Computed values

orthorhombic Ca2CoFe2N3 (Pccn)
functional: r2SCAN
mass density: 4.26 g/cm3
energy relative to competing phases: 96 meV/atom
atomization energy per atom: 4.64 eV atom⁻¹

W2CrCu3 (P4mm)
functional: r2SCAN
mass density: 12.48 g/cm3
energy relative to competing phases: 72 meV/atom
atomization energy per atom: 5.11 eV atom⁻¹
DOS at EF: 0.32 per eV per atom

triclinic BiNbSb2Te6 (P1), no spin
functional: r2SCAN+rVV10
mass density: 6.87 g/cm3
atomization energy per atom: 3.24 eV atom⁻¹
DOS at EF: 0.258 per eV per atom

orthorhombic Sc3RhB2 (Pnma)
functional: r2SCAN
mass density: 4.53 g/cm3
energy relative to competing phases: 383 meV/atom
atomization energy per atom: 5.42 eV atom⁻¹
DOS at EF: 0.50 per eV per atom

BaSn2O5 (Cmmm)
functional: r2SCAN
mass density: 6.90 g/cm3
energy relative to competing phases: 117 meV/atom
atomization energy per atom: 4.97 eV atom⁻¹

triclinic Ag2CuSbO4 (P1)
functional: r2SCAN+rVV10
mass density: 7.12 g/cm3
energy relative to competing phases: 50 meV/atom
atomization energy per atom: 3.98 eV atom⁻¹
DOS at EF: 0.13 per eV per atom

tetragonal Cs2KMg3P3 (P4/nmm)
functional: r2SCAN+rVV10
mass density: 3.20 g/cm3
energy relative to competing phases: 0 meV/atom
atomization energy per atom: 2.88 eV atom⁻¹

cubic SrO (Pm-3m)
functional: r2SCAN
mass density: 5.76 g/cm3
energy relative to competing phases: 381 meV/atom
atomization energy per atom: 4.91 eV atom⁻¹
expt.: SrO (Fm-3m): cohesive energy = 5.205 eV per atom; SrO (rock-salt, Fm-3m): density = 5.1 g/cm³

orthorhombic Cu2Cd3O5 (Immm)
functional: r2SCAN+U
mass density: 7.65 g/cm3
energy relative to competing phases: 113 meV/atom

hexagonal La2Zn3P4 (P63/mmc)
functional: r2SCAN+rVV10
mass density: 4.92 g/cm3
energy relative to competing phases: 124 meV/atom
atomization energy per atom: 3.94 eV atom⁻¹
DOS at EF: 0.15 per eV per atom

hexagonal ZrNbAl (P63/mmc)
functional: r2SCAN
mass density: 6.23 g/cm3
energy relative to competing phases: 37 meV/atom
atomization energy per atom: 5.59 eV atom⁻¹
DOS at EF: 0.41 per eV per atom

Ir3O5 (Pmn21)
functional: r2SCAN
mass density: 12.46 g/cm3
energy relative to competing phases: 50 meV/atom
atomization energy per atom: 5.29 eV atom⁻¹
DOS at EF: 0.52 per eV per atom

rhombohedral Rb7TlGe8Te12 (R3), no spin
functional: r2SCAN+rVV10
mass density: 4.79 g/cm3
atomization energy per atom: 3.02 eV atom⁻¹

Ti3OsIr (P4/mmm)
functional: r2SCAN
mass density: 11.66 g/cm3
energy relative to competing phases: 7 meV/atom
atomization energy per atom: 6.64 eV atom⁻¹
DOS at EF: 0.29 per eV per atom

Cu2Co5O8 (P-3m1)
functional: r2SCAN+U
mass density: 5.89 g/cm3
DOS at EF: 0.108 per eV per atom

monoclinic Pb3ZrO5 (P21/c)
functional: r2SCAN+rVV10
mass density: 8.17 g/cm3
energy relative to competing phases: 59 meV/atom
atomization energy per atom: 5.34 eV atom⁻¹

Bi2NiHfO6 (P21/c)
functional: r2SCAN+U+rVV10
mass density: 8.81 g/cm3
energy relative to competing phases: 79 meV/atom

RbInGeCl6 (P-1)
functional: r2SCAN
mass density: 2.86 g/cm3
energy relative to competing phases: 21 meV/atom
atomization energy per atom: 3.09 eV atom⁻¹

orthorhombic Ti3O5 (Cmc21)
functional: r2SCAN+U
mass density: 3.91 g/cm3
expt.: Ti3O5 (high-temperature monoclinic (anosovite-like), C2/m): density = 4.11 g/cm³ (298 K, X-ray density, metastable at room temperature)

cubic MgTe (Fm-3m)
functional: r2SCAN+rVV10
mass density: 4.85 g/cm3
energy relative to competing phases: 36 meV/atom
atomization energy per atom: 3.15 eV atom⁻¹
expt.: MgTe (phase not stated): cohesive energy = 571 kJ/mol (heats of formation); MgTe (wurtzite, P63mc): density = 3.85 g/cm³

Ni3NbO6 (P2/c)
functional: r2SCAN+U
mass density: 5.73 g/cm3

Ti3Mo (Immm)
functional: r2SCAN
mass density: 5.98 g/cm3
energy relative to competing phases: 18 meV/atom
atomization energy per atom: 4.97 eV atom⁻¹
DOS at EF: 1.21 per eV per atom

cubic BaGe2 (P4332)
functional: r2SCAN
mass density: 5.60 g/cm3
energy relative to competing phases: 50 meV/atom
atomization energy per atom: 3.85 eV atom⁻¹
expt.: BaGe2 (orthorhombic BaSi2 type, Pnma): density = 5.14 g/cm³

monoclinic NbPdS3 (Pm), no spin
functional: r2SCAN+rVV10
mass density: 5.23 g/cm3
atomization energy per atom: 4.99 eV atom⁻¹
DOS at EF: 0.346 per eV per atom